{"compound": "Au1 In1 Y2", "space_group": "P4/mmm", "method": "DFT (r2SCAN)", "width of hyperbolic range [eV]": 0.00, "mean interband ε2 from 800 to 2500 nm": 23}